r2SCAN-D4//ωB97X-D3(BJ) run on gas-phase dissociation VMe2 → VMe + CH3 (remark: not checked against measurements) finished: bond dissociation energy at 0 K = 2.28 eV
HSE06//r2SCAN+rVV10 run on α-Al₂O₃(0001) following HBr adsorption on the bare surface to θ = 10.2 nm⁻², 1.37 nm² surface cell (remark: a rebuilt layer, which a real surface needn't reach) finished: shift of the vacuum level from the unmodified surface (against the potential deep in the slab) = 2.79 eV
rev-vdW-DF2//r2SCAN+rVV10 run on bare Co(0001) slab, reaction [C5H14NSi]* + CoCp2 → C5H5* + [C5H14NSi]Co(C5H5)* (CoCp2 = bis(cyclopentadienyl)cobalt) at a full inhibitor layer of (dimethylamino)trimethylsilane (bound by SiMe3(NMe2) → SiC5H14N* + ½ H2; 2.0 per nm²), 1.47 nm² supercell (remark: not checked against measurements; from a constrained structure, not a true saddle) finished: transition-state energy (relative to the separated reactants) = 2.06 eV
rev-vdW-DF2 run on I substituting for one Si atom at a depth of 0.4 Å in Si-terminated ZrSi₂(021), axes c < a < b, I relaxes off the site finished: height of I above the clean surface's top atoms = 0.42 Å, displacement of I from the lattice site = 0.86 Å, distance from I to the nearest Zr = 3.11 Å, distance from I to the nearest Si = 3.31 Å, Bader charge of I = -0.52 e, largest displacement of a host atom = 0.20 Å
ωB97M-V//ωB97X-D3(BJ) run on gas-phase dissociative electron attachment e⁻ + GaCl2(Me-amd) → GaCl(Me-amd)⁻ + Cl, Me-amd: N,N'-dimethylacetamidinato (remark: not checked against measurements) finished: thermochemical threshold energy at 0 K = 2.62 eV
PBE0-D3(BJ)//ωB97X-D3(BJ) run on reaction Ru(O)H₂(g) + e⁻ → Ru(O)H⁺(g) + H(g) + 2e⁻ (remark: not checked against measurements; a ground state's spin is unsure) finished: thermochemical threshold energy at 0 K = 11.83 eV
DD-RSH-CAM run on alpha-GeTe in R3m, Crᵢ center (remark: a lower state may be missing; a charge may not be stable; a further charge may be stable; this method missed its lab check) finished: highest stable charge = 2 e
r2SCAN run on wurtzite GaN with 33.3% In on the cation sublattice, (0001) film, equibiaxial strain -1%, one SQS realization, cell contents Ga₃₂In₁₆N₄₈ (remark: not checked against measurements) finished: lattice constant a = 3.271 Å, lattice constant c = 5.393 Å